Computed values

CdGe3S4 (R-3m) / r²SCAN+rVV10 / theoretical density 4.36 g/cm^3 / E_hull (compound itself excluded from the hull) 94 meV/atom / cohesive energy per atom 3.56 eV/atom
cupric selenate (P-1), (1-10) facet / r²SCAN+U+rVV10 / surface energy γ 0.3 J/m^2
Yb2Ta6C7 (P-3m1) / r²SCAN / theoretical density 13.19 g/cm^3 / E_hull (compound itself excluded from the hull) 48 meV/atom / cohesive energy per atom 7.62 eV/atom / electronic density of states at the Fermi level N(E_F) 0.42 per eV per atom
BiTi6S13F (R3), (0001) surface / r²SCAN+rVV10 / surface energy γ 0.1 J/m^2
Zn26PtO27 (I4/mmm) / r²SCANh / magnetic moment per atom 0.0 μB/atom
BaZn₂Sb₂ (Pnma) / HSE06 / calculated minimum direct band gap 0.22 eV / calculated band gap including spin-orbit coupling 0.00 eV
Na₂PtO₂ (Immm) / DD-RSH-CAM with spin-orbit coupling / calculated E_g^dir − E_g (DD-RSH-CAM) 0.17 eV
Hf₄PdAu (P4/mmm) / r²SCAN / magnetic moment per atom 0.0 μB/atom
Bi₂₃MoAs₈Te₂₄ (P1) / r²SCAN+rVV10 / largest atom-resolved magnetic moment 2.03 μB / magnetization 0.02 T / min(E_non-FM) − E_FM 2 meV per magnetic atom
Pt₃Ag₂Au₃B (P-62m), (10-10) facet / r²SCAN / surface energy γ 0.7 J/m^2
CoRh₂Zn (P4/mmm), (100) facet / r²SCAN / DFT-r2SCAN adsorption energy of atomic oxygen 0.01 eV
ZrTa₃N₆ (P1) / r²SCAN / calculated band gap E_g 0.0 eV